First-principles data

Formula & Space group & Method & Remark & Formation energy [eV/atom] & lab value \\
\hline
ordered ScPt₂Zn₀.₅Cd₀.₅ & Cmmm & r²SCAN & - & -1.0 & - \\
Zn₃S₂Te & I4̄m2 & r²SCAN & - & -0.8 & - \\
BaPd2Ag4 & I4/mmm & r²SCAN+SOC & - & -0.2 & - \\
AsGa₂Al₂N₅ & R3m & SevenNet-l3i5 (machine-learned potential) & - & -0.6 & - \\
intermetallic La₇Tl & Fm3̄m & HSE06 & doubtful: it includes the strain energy of another functional's geometry & -0.1 & - \\
trigonal lithium hexafluorozirconate & - & LDA & doubtful: it includes the strain energy of another functional's geometry & -3.6 & - \\
intermetallic MgPd₂Ga & P6₃/mmc & PBEsol & - & -0.6 & - \\
intermetallic LaCu₃ & R3̄m & LDA & - & -0.1 & - \\
niobium ruthenium phosphide NbRuP & F4̄3m & HSE06 & - & -0.8 & - \\
TlMgO₆I & P312 & r²SCAN+rVV10 & - & -1.2 & - \\
intermetallic CrLi₈ & I4/mmm & PBEsol & - & 0.2 & - \\
Cs2Mg2PAs & P4mm & r²SCAN & - & -0.8 & - \\
vanadium dioxide (VO₂) & P6₃mc & RPA@PBEsol & doubtful: it includes the strain energy of another functional's geometry & -2.2 & VO2 (monoclinic, P21/c): formation enthalpy -718 kJ/mol (298 K) \\
tungsten trisulfide (WS₃) & P4/ncc & r²SCAN+D3(BJ) & - & -0.5 & - \\
WNi2Al3 & P4/mmm & OFR2 & - & -0.4 & - \\
Ga₃SiCN₃ & Pm & PBEsol & - & -0.5 & - \\
TbSF & P4/nmm & r²SCAN & - & -3.3 & - \\
Zr5In & Cmmm & r²SCAN & - & -0.2 & - \\
calcium indium tin oxide CaIn₂SnO₆ & R3 & LDA & doubtful: it includes the strain energy of another functional's geometry & -2.3 & - \\
intermetallic BaPd₂Au & R3̄m & BEEF-vdW & - & -0.6 & - \\
Sc5InN6 & Pmmm & PET-OMAD-S (machine-learned potential) & - & -1.7 & - \\
potassium vanadium telluride KVTe₃ & C222₁ & PBEsol & - & -0.5 & - \\
intermetallic VRh₃Ga₂ & P4/mmm & MS2 & doubtful: it includes the strain energy of another functional's geometry & -0.6 & - \\
intermetallic PdAuCu₂ & R3m & N12 & - & 0.0 & - \\